First-principles data

DFT-PBEsol predicts that orthorhombic Al₂B₃As₃Sb₂ [Imm2, #44] has a ΔH_f of 0.19 eV atom⁻¹. DFT-PBEsol gives Zr8Pt2In3Ga3 [I4/mmm] a longitudinal sound speed in the polycrystalline material of 4.556 km/s, a polycrystalline shear wave velocity of 2.412 km/s and a θ_D^el of 299.8 K.